First-principles data

When interstitial Rh in wurtzite gallium mononitride (charge +1, spin 1, about C3v symmetry, nucleus: N with 4 Ga at 1.94 to 2.05 Å and 1 Rh at 2.42 Å, 2.42 Å from the atom with the most spin, mean of 3 alike) is calculated with HSE06, the net p spin on the atom (in its PAW sphere) is 0.058 electrons.